According to GGA-PBE, the (110) MgAg surface (space group Pm-3m, No. 221) (film thickness 11.4 Å) (remark: doubtful: it includes the strain energy of another functional's geometry) has a surface energy per unit area of 0.81 J m-2.